DFT results

DFT-r2SCAN predicts that the titanium beryllium germanide TiBeGe (space group P6_3/mmc) has a room-temperature resistivity of 18 uOhm cm. DFT-r2SCAN predicts that Sc6Ti2N7 (space group Fm-3m) has a room-temperature resistivity of 31 uOhm cm. DFT-r2SCAN gives the Ag-Au-In compound Ag3Au2In (space group R32) a room-temperature resistivity of 8 uOhm cm. DFT-r2SCAN predicts that Zr3C2N (space group P-3m1) has a room-temperature resistivity of 12 uOhm cm. DFT-r2SCAN predicts that YIn6HfO12 (space group R-3) has a room-temperature resistivity of 32 uOhm cm. DFT-PBEsol gives the scandium titanium boride ScTi2B6 (space group P6/mmm) a room-temperature resistivity of 6 uOhm cm. DFT-r2SCAN predicts that the Sc-Ni-Al compound ScNiAl2 (space group Cmcm) has a room-temperature resistivity of 17 uOhm cm. DFT-r2SCAN gives Tb2GeSiH2 (space group Amm2) a room-temperature resistivity of 23 uOhm cm. DFT-PBEsol predicts that the Ca-Mg-Cu-Zn compound Ca2Mg2Cu6Zn9 (space group R-3m) has a room-temperature resistivity of 13 uOhm cm. DFT-r2SCAN predicts that the scandium niobium boride ScNbB4 (space group P6/mmm) has a room-temperature resistivity of 8 uOhm cm. DFT-r2SCAN gives Ag5TlSe (space group P4/nmm) a room-temperature resistivity of 15 uOhm cm.